First-principles data

## Al2Pt (Fm-3m), Cl bound to the Al vacancy, 4 Pt and 6 Al around the chlorine atom
RPBE on rescaled r²SCAN geometries results
remark: not checked against measurements; the lowest interstitial has a host atom off its site, which may take a high barrier to reach; in the undisturbed crystal it would dissolve less, bind to vacancies much more strongly and perhaps move faster
binding energy of interstitial Cl to the vacancy (positive if they attract, without zero-point energy): 0.63 eV
binding energy of interstitial Cl to the vacancy (positive if they attract, with zero-point energy from r2SCAN): 0.63 eV